Calculated properties

Q: What does GGA-PBEsol give for the band of the O-H stretch of weakly hydrogen-bonded OH bonded to Si (one mode per cell) at the reacting site before the step O-Ru(C5H5)* + H2O → O-Ru(OH)* + CpH (earlier: RuCp2 binds at O-H and loses Cp as CpH) on OH-terminated α-cristobalite SiO2(101) with 4.9 single Si-OH groups per nm² (1.6 nm² per periodic cell) (remark: not checked against measurements)?
A: The infrared intensity (per cell, field normal to the surface) is 3.5 km/mol.